At the a collision-limit estimate on r²SCAN-D4//PBE0-D3(BJ) level, the gas-phase reaction Hf(SiCl3)Cl3 → HfCl3 + SiCl3 (remark: not checked against measurements) shows a log10 of the upper-bound first-order rate constant (s⁻¹) in the high-pressure limit at 200 °C of -7.8, a log10 of the upper-bound first-order rate constant (s⁻¹) in the high-pressure limit at 300 °C of -3.0 and a log10 of the upper-bound first-order rate constant (s⁻¹) in the high-pressure limit at 400 °C of 0.4.

According to HSE06 on r²SCAN geometries, a Ga atom (neighbours O at 1.90, 1.92, 1.95, 1.96 and 2.09 Å; nearest metal Ga at 2.80 Å; 2.12 Å from the defect) at an O vacancy (charge +1; the missing O was bonded to 3 Ga and 1 Zn; nearest metals Ga at 1.7 Å, Ga at 2.1 Å, Ga at 2.1 Å, Zn at 2.7 Å and Ga at 3.5 Å) in non-crystalline Ga-Zn oxide of metal composition Ga:Zn = 5:1 (remark: not checked against measurements; a learned potential made the glass; this method's Ga and In couplings were 30 to 70% too small in two measured radicals; the isotropic part lacks core polarization; this form is never the stable one in HSE06) has an A_iso(⁶⁹Ga) of 42.3 MHz, a ⁶⁹Ga principal hyperfine coupling (smallest in magnitude) of 34.9 MHz, a principal value of A(⁶⁹Ga) with the second-largest magnitude of 35.8 MHz and a largest-magnitude principal component of the gallium-69 hyperfine interaction of 56.3 MHz.